DFT (LDA) run on MnFeCo₄Ga₂ (P4/mmm) finished: bulk modulus = 240 GPa
MACE-MPA-0 (machine-learned potential) run on Sc₂NiVO₆ (R3) finished: bulk modulus = 177 GPa
MACE-MPA-0 (machine-learned potential) run on VFe₈ (I4/mmm), biaxial ε∥ = +0.75%, (001) plane finished: energy relative to the unstrained cell = 1.103 meV/atom, mean in-plane stress, positive in tension = 1.966 GPa
r2SCAN+D4 run on C6H8N2O4 (P21/c) finished: formation energy = -0.5 eV/atom